First-principles data

PET-MAD-S 1.6 (machine-learned potential) run on orthorhombic BeCu2SiSe2S2 in Amm2, 1:1 superlattice finished: Debye temperature from elastic wave velocities = 355.2 K
PET-MAD-S 1.6 (machine-learned potential) run on tetragonal LaLuV2O8 in I-4m2, 1:1 superlattice finished: Debye temperature from elastic wave velocities = 375.1 K
HSE06 run on marcasite osmium dinitride finished: Debye temperature from elastic wave velocities = 705.4 K
r2SCAN run on rhombohedral ZrTaC2 in R-3m, 2:2 superlattice finished: Debye temperature from elastic wave velocities = 646.0 K
SevenNet-0 (machine-learned potential) run on orthorhombic Ti2CoRhCu2 in Amm2, 1:1 superlattice (remark: doubtful: it relaxed to a cell whose proportions differ from the given one's by over 8%) finished: Debye temperature from elastic wave velocities = 308.5 K
SevenNet-0 (machine-learned potential) run on monoclinic CaMgPN3 in Cm, 1:1 superlattice finished: Debye temperature from elastic wave velocities = 606.0 K
SevenNet-l3i5 (machine-learned potential) run on HfTiN in P2/m finished: Debye temperature from elastic wave velocities = 338.0 K
PBEsol run on In2SeS in P4/mmm, 1 + 1 superlattice finished: Debye temperature from elastic wave velocities = 216.3 K